Task: estimate the HSE06 result for V₂TeO₆ (P4₂/mnm, tetragonal).
Answer: calculated band gap 2.90 eV

Task: estimate the r2SCAN result for the (102) ScFe₂SiC surface (Cmcm, orthorhombic).
Answer: adsorption energy of H by r2SCAN -0.789 eV, adsorption energy of CO by r2SCAN -2.19 eV and adsorption energy of H less that of CO by r2SCAN 1.40 eV